Simulation summary

Calculations on an O atom (bonded to 2 In, 1 Ga and 1 Zn; to 1 In, 1 Ga and 2 Zn without the defect; 3.54 Å from the defect) at an O vacancy (charge +2; the missing O was bonded to 2 In and 2 Zn; nearest metals In at 2.2 Å, In at 2.4 Å, Zn at 2.7 Å, Zn at 2.9 Å and Zn at 3.1 Å) in amorphous InGaZnO4 (cooled at 270 K/ps) with LAK on r2SCAN geometries (remark: such values missed their lab check; a learned potential made the glass) yield a ¹⁷O C_Q of -1.95 MHz.
With r2SCAN with semicore states, we obtain for an O atom (bonded to 2 Ga and 1 Zn at 1.86 to 2.04 Å) in a-In–Ga–Zn–O with cation ratio In:Ga:Zn = 1:3:2 (defect-free, quenched sample 4) (remark: such values missed their lab check; a learned potential made the glass) a ¹⁷O C_Q of -6.16 MHz.
With HSE06 on r2SCAN geometries, we obtain for an O atom (bonded to 3 Ga; 2.92 Å from the defect) at an O vacancy (charge 0; the missing O was bonded to 2 In, 1 Ga and 1 Zn; nearest metals Ga at 1.5 Å, In at 1.9 Å, Zn at 2.0 Å, In at 2.6 Å and Ga at 3.0 Å) in a-In–Ga–Zn–O with cation ratio In:Ga:Zn = 3:1:2 (remark: such values missed their lab check; a learned potential made the glass) a ¹⁷O C_Q of 5.97 MHz.
Calculations on an O atom (bonded to 3 In; 2.91 Å from the defect) at an O vacancy (charge +2; the missing O was bonded to 2 In and 1 Ga; nearest metals In at 2.2 Å, Ga at 2.3 Å, In at 2.6 Å, In at 3.0 Å and Ga at 3.4 Å) in a-In–Ga–Zn–O with cation ratio In:Ga:Zn = 3:2:1 with DFT-r2SCAN (remark: such values missed their lab check; a learned potential made the glass) yield a ¹⁷O C_Q of 4.50 MHz and an electric-field-gradient (EFG) asymmetry η of 0.14.
With HSE06 on r2SCAN geometries, we obtain for an O atom (bonded to 1 Ga and 3 Zn; 3.85 Å from the defect) at interstitial H (charge -1; as H on metal; nearest metals Zn at 1.7 Å, Zn at 1.7 Å, Zn at 2.6 Å, Ga at 2.6 Å and Zn at 3.4 Å) in gallium zinc oxide (amorphous, 1 Ga per 2 Zn) (remark: such values missed their lab check; a learned potential made the glass; usually not the lowest form at this charge; the sign means little, as η is near 1) a ¹⁷O C_Q of -3.82 MHz.
Calculations on an O atom (bonded to 3 In; 3.99 Å from the defect) at interstitial H (charge -1; as a hydroxyl; nearest metals Ga at 2.4 Å, Zn at 2.5 Å, In at 2.6 Å, Zn at 2.7 Å and Ga at 3.1 Å) in a-In–Ga–Zn–O with cation ratio In:Ga:Zn = 2:1:1 with LAK on r2SCAN geometries (remark: such values missed their lab check; a learned potential made the glass; metals trap two of the electrons, and in HSE06 such forms are almost never as stable as charge +1; includes a lasting rearrangement of the glass; the sign means little, as η is near 1) yield a ¹⁷O C_Q of 4.68 MHz.
With HSE06 on r2SCAN geometries, we obtain for an O atom (of a hydroxyl; neighbours In at 2.10 Å (which has 4 O), In at 2.29 Å (6 O), In at 2.38 Å (6 O); H at 1.002 Å; 1.0 Å from the defect) at interstitial H (charge +1; as a hydroxyl; nearest metals In at 2.5 Å, In at 2.7 Å, In at 2.8 Å, In at 2.8 Å and In at 2.9 Å) in indium zinc oxide (amorphous, 5 In per 1 Zn) (remark: such values missed their lab check; a learned potential made the glass; the sign means little, as η is near 1) a ¹⁷O C_Q of 4.35 MHz and an electric-field-gradient (EFG) asymmetry η of 0.92.
With LAK on r2SCAN geometries, we obtain for an O atom (bonded to 3 In and 1 Zn; 3.92 Å from the defect) at an O vacancy holding one H (charge -1; as H on metal; the missing O was bonded to 4 In; nearest metals In at 1.9 Å, In at 2.1 Å, In at 2.3 Å, In at 2.6 Å and Zn at 3.1 Å) in indium zinc oxide (amorphous, 1 In per 1 Zn) (remark: such values missed their lab check; a learned potential made the glass; it may ionize in a larger cell; metals trap two of the electrons, and in HSE06 such forms are almost never as stable as charge +1) a ¹⁷O C_Q of -2.08 MHz.
Calculations on an O atom (bonded to 1 Ga and 3 Zn; 3.23 Å from the defect) at an O vacancy (charge +2; the missing O was bonded to 1 Ga and 3 Zn; nearest metals Zn at 2.2 Å, Ga at 2.5 Å, Zn at 2.6 Å, Zn at 2.7 Å and Zn at 3.4 Å) in amorphous In-Ga-Zn oxide (In:Ga:Zn = 1:3:6) with LAK on r2SCAN geometries (remark: such values missed their lab check; a learned potential made the glass) yield a ¹⁷O C_Q of -3.12 MHz.
With HSE06 on r2SCAN geometries, we obtain for an O atom (bonded to 2 In and 2 Zn; 2.87 Å from the defect) at an O vacancy holding one H (charge +1; as H on metal; the missing O was bonded to 1 In and 2 Zn; nearest metals Zn at 1.9 Å, In at 2.0 Å, Zn at 2.0 Å, In at 3.2 Å and Zn at 3.3 Å) in indium zinc oxide (amorphous, 1 In per 2 Zn) (remark: such values missed their lab check; a learned potential made the glass; the sign means little, as η is near 1) a ¹⁷O C_Q of -3.55 MHz.
Calculations on an O atom (of a hydroxyl; neighbours Ga at 1.93 Å (which has 5 O), In at 2.19 Å (6 O); H at 1.001 Å; 1.0 Å from the defect) at interstitial H (charge -1; as a hydroxyl; nearest metals Ga at 2.3 Å, In at 2.5 Å, In at 2.7 Å, In at 2.9 Å and Zn at 3.2 Å) in a-In–Ga–Zn–O with cation ratio In:Ga:Zn = 2:2:1 with DFT-r2SCAN (remark: such values missed their lab check; a learned potential made the glass; metals trap two of the electrons, and in HSE06 such forms are almost never as stable as charge +1) yield a ¹⁷O C_Q of 5.18 MHz and an electric-field-gradient (EFG) asymmetry η of 0.43.
With HSE06 on r2SCAN geometries, we obtain for an O atom (bonded to 1 In and 3 Zn; 2.65 Å from the defect) at an O vacancy (charge 0; the missing O was bonded to 2 In and 2 Zn; nearest metals In at 1.4 Å, Zn at 2.1 Å, In at 2.7 Å, Zn at 3.2 Å and Zn at 3.3 Å) in indium zinc oxide (amorphous, 1 In per 3 Zn) (remark: such values missed their lab check; a learned potential made the glass; includes a lasting rearrangement of the glass) a ¹⁷O C_Q of 1.44 MHz.